Calculations on a neutral missing K atom (VK) (next to 6 K and 4 Tl) in KTl [Cmce, orthorhombic] (24 atoms/cell) with r²SCAN yield a total spin magnetic moment of the cell of 1 μ_B and a maximum atom-resolved spin moment of 0.050 μ_B.
Calculations on the (110) surface of HfZrRuCo [F-43m] (6.7 Å film) with GGA-PBEsol yield a total magnetic moment per atom of 0.02 μ_B/atom.
Calculations on Sc$_2$GeSe [P4/mmm, tetragonal] with SevenNet-0 (machine-learned potential) yield a volume per atom of 20.8 A^3/atom.
With GGA-PBEsol, we obtain for Sn2Si4C5Ge [P2] a computed largest gap near E$_F$ of 0.311 eV and a computed E$_{gap}$ (HOMO-LUMO) of 0.311 eV.
Calculations on Rh4Co4Hg4Al3Ga [P-43m] with GGA-PBEsol yield a calculated density of 11.63 g/cc, a mean distance to the closest neighbouring atom of 2.645 Å, a unit cell dimension a of 6.114 Å, an avg. distance from Al to its 8 NNs of 2.648 Å and an avg. distance from Ga to its 8 NNs of 2.645 Å.
With GGA-PBEsol, we obtain for GdNiAl [P$\bar{6}$2m, hexagonal] a K$_0$ of 96 GPa.
With r²SCAN, we obtain for a (100)-oriented ordered HgSe$_{0.4}$Te$_{0.6}$ surface [I$\bar{4}$m2, tetragonal] (4.5 Å thick film) a surface energy σ of 0.13 J/m².
With r²SCAN, we obtain for a thin film exposing the (100) face of CoPt$_2$Ni (~9 Å slab cut parallel to {110} of the tetragonal parent structure, with Pd occupying the outermost Pt sites) a workfunction of 4.74 eV.
With HSE, we obtain for a (100)-oriented Ta$_2$NbW$_5$ surface [I4/mmm, tetragonal] (11.3 Å thick film) (remark: doubtful) an electronic DOS in a window of about ±0.2 eV centered on the Fermi energy of 0.498 states/eV per atom.
Calculations on CrIrCo2 [Cmcm] with PET-OMat-S (machine-learned potential) yield a lowest optical phonon frequency at Γ (imaginary shown as negative) of 90.68 cm-1.
With HSE, we obtain for MgNi$_2$Si$_2$ [I4/mmm, tetragonal] (remark: doubtful: it includes the strain energy of another functional's geometry) a formation energy from the elements of -0.39 eV atom⁻¹.
With r²SCAN, we obtain for W substituting for Ti (13-fold site) in ZrTi3Ru2 [P4/mmm] (1 in 12) a ΔE$_{sub}$ of 0.98 eV.
With PET-MAD-S 1.6 (machine-learned potential), we obtain for BaSrCd$_2$Sb$_2$Br$_2$ [P2/m, monoclinic] (remark: doubtful) an enthalpy of mixing ΔH$_{mix}$ from the R$\bar{3}$m end members SrCdSbBr and BaCdSbBr of -0.666 meV atom⁻¹.
With HSE, we obtain for a thin film exposing the (100) face of Y$_2$GaSi$_2$ (thickness t ≈ 8 Å (ordered-cell indices), Lu substitution at the outermost Y sites) a computed bandgap energy of 0.00 eV.
With r2SCAN+rVV10, we obtain for a (100)-oriented perovskite CaPbO$_3$ surface (5.9 Å thick film) a CBM depth below vacuum of 4.65 eV.
With r²SCAN, we obtain for the (110) surface of VWSn [I4/mmm] (4.5 Å film) an electronic DOS in a window of about ±0.2 eV centered on the Fermi energy of 0.692 states/eV per atom, a degree of spin polarisation around E$_F$ of -30.95 % and a maximum atom-resolved spin moment of 1.576 μ_B.
Calculations on PtAl4Ge [P4/mmm] with r2SCAN+SOC yield an electronic DOS in a window of about ±0.2 eV centered on the Fermi energy of 0.198 states/eV per atom.
With HSEsol, we obtain for a (11$\bar{2}$0)-oriented TiVC$_2$ surface [P6$_3$/mmc, hexagonal] (6.0 Å thick film) a workfunction of 3.81 eV.
With GGA-PBEsol, we obtain for the (001) facet of padmaite (PdBiSe) (9.6 Å thick film) an electronic DOS in a window of about ±0.2 eV centered on the Fermi energy of 0.447 states/eV per atom.
With r2SCAN+rVV10, we obtain for a (0001)-oriented Ni$_3$Ge$_2$ surface [R$\bar{3}$m, rhombohedral] (12.2 Å thick film) an electronic DOS in a window of about ±0.2 eV centered on the Fermi energy of 0.590 states/eV per atom.
With SevenNet-l3i5 (machine-learned potential), we obtain for a neutral Sc vacancy in ScAuIn [P-62m] (27-atom cell, from the pure elements) a formation energy E$_f$ of 1.87 eV.
With OFR2, we obtain for Cd on the Ga site (CdGa) in Sc$_4$Ru$_2$GaSn [R$\bar{3}$m, rhombohedral] (1 in every 4 substituted) an electronic DOS in a window of about ±0.4 eV centered on the Fermi energy of 0.517 states/eV per atom.
With HSE06+D3(BJ), we obtain for Ga2Al2TeSeS2 [#8] a median optical excitation energy of 5.861 eV.
Calculations on Cd on the Mg site (CdMg) in chalcopyrite MgSiP$_2$ (1 in every 16 substituted) with HSE yield a unit cell dimension a of 5.716 Å, a unit-cell edge length c of 10.20 Å, an average of the 4 shortest interatomic distances from the doping site of 2.576 Å and a relative change in mean atomic volume of 0.130 %.
Calculations on a neutral missing Zr atom (VZr) in Hf$_2$ZrIrAu$_2$Al$_3$ [Amm2, orthorhombic] (36 atoms/cell) with r²SCAN yield a mean outward relaxation of the nearest neighbours around the defect of -0.023 Å and a largest host-atom relaxation distance of 0.100 Å.
Calculations on a neutral missing Ni atom ($\mathrm{Va_{Ni}}$) (site 4 of 7) in V$_2$Ni$_{13}$ [P$\bar{1}$, triclinic] (30 atoms/cell) with HSE12s yield an electronic DOS in a window of about ±0.4 eV centered on the Fermi energy of 0.685 states/eV per atom.
With r²SCAN, we obtain for Mg$_3$Y$_3$CuGe$_2$ [P$\bar{6}$2m, hexagonal] a unit cell dimension a of 7.220 Å and a unit-cell edge length c of 4.283 Å.
Calculations on a (0001)-oriented ScTi$_3$In$_3$ surface [P6$_3$/m, hexagonal] (9.4 Å thick film) with GGA-PBEsol yield an electronic DOS in a window of about ±0.2 eV centered on the Fermi energy of 1.257 states/eV per atom.
With r2SCAN+SOC, we obtain for Ge on the C site (GeC) (site 1 of 2) in Ta$_5$Nb$_5$C$_2$N$_3$ [P3m1, trigonal] (16.7% Ge doping) an electronic DOS in a window of about ±0.4 eV centered on the Fermi energy of 0.390 states/eV per atom.
With r²SCAN, we obtain for a (110)-oriented MoPd$_2$Si$_3$ surface [Pmc2$_1$, orthorhombic] (9.6 Å thick film) an electronic DOS in a window of about ±0.2 eV centered on the Fermi energy of 0.379 states/eV per atom.
Calculations on the (110) surface of PbZrO3 [P21/c] (8.7 Å film) with GGA-PBEsol yield a valence band maximum below the vacuum level of 4.98 eV.
Calculations on Br on the O site (BrO) (next to 2 Sc and 1 Ta) in wolframite-type ScTaO$_4$ [P2/c, monoclinic] (1 in every 16 substituted) with r2SCAN+D3(BJ) (remark: doubtful: it includes the strain energy of another functional's geometry) yield a ΔE$_{sub}$ of 6.19 eV.